Computed values

formula	space group	system	functional	remark	result
ZrTa<sub>3</sub>Si<sub>4</sub>	Pmm2	-	optB88-vdW	-	density of states within about 0.2 eV of the Fermi energy 0.468 states/eV per atom
Pt<sub>5</sub>InAs	P4/mmm	biaxially strained by +3% in the (100) plane	GGA-PBE	-	density of states within about 0.2 eV of the Fermi energy 0.252 states/eV per atom; E(ε) − E(0) 15.85 meV/atom; average in-plane normal stress (+ tensile, − compressive) 4.461 GPa
PtAl	R-3m	-	LDA	-	density of states within about 0.2 eV of the Fermi energy 0.270 states/eV per atom; Fermi velocity averaged over the Fermi surface 9.685 10⁵ m/s
MnCoNi<sub>6</sub>	P4/mmm	uniaxially strained by +2% along [001]	GGA-PBE	-	density of states within about 0.2 eV of the Fermi energy 1.095 states/eV per atom; spin polarisation of the electronic states near the Fermi level -63.81 %; largest local magnetic moment (spin contribution) 3.189 μ_B
ordered Sn<sub>0.5</sub>Ge<sub>0.5</sub>Se<sub>2</sub>	P2/m	biaxially strained by +1.5% in the (100) plane	LDA	doubtful	density of states within about 0.2 eV of the Fermi energy 0.217 states/eV per atom; E(ε) − E(0) 3.098 meV/atom
HfZrN2	P-6m2	-	WC	-	density of states within about 0.2 eV of the Fermi energy 0.263 states/eV per atom
Cu<sub>6</sub>AlGe	Pmm2	-	PW91	-	density of states within about 0.2 eV of the Fermi energy 0.278 states/eV per atom
ordered Sn<sub>0.5</sub>Ge<sub>0.25</sub>Si<sub>0.25</sub>	R3m	-	GGA-PBEsol	-	density of states within about 0.2 eV of the Fermi energy 0.190 states/eV per atom; Fermi velocity averaged over the Fermi surface 4.737 10⁵ m/s
NbSe<sub>2</sub>	-	two-dimensional crystal, +1.2% in-plane biaxial strain	GGA-PBE	-	density of states within about 0.2 eV of the Fermi energy 0.936 states/eV per atom; E(ε) − E(0) 3.357 meV/atom; average in-plane stress σ<sub>2D</sub> (+ tensile, − compressive) 1.379 N/m
CoCuSi<sub>2</sub>	Pmc2<sub>1</sub>	-	GGA-PBEsol	-	density of states within about 0.2 eV of the Fermi energy 0.298 states/eV per atom
Sr<sub>2</sub>RuTaO<sub>6</sub>	P4/mmm	under uniaxial strain of +2.25% in the [110] direction, other dimensions fixed	LDA	-	density of states within about 0.2 eV of the Fermi energy 0.353 states/eV per atom; spin polarisation of the electronic states near the Fermi level -16.43 %; largest local magnetic moment (spin contribution) 0.639 μ_B
In<sub>3</sub>Au	Fm-3m	lattice parameters set to In<sub>3</sub>Ga values	GGA-PBE	-	density of states within about 0.2 eV of the Fermi energy 0.415 states/eV per atom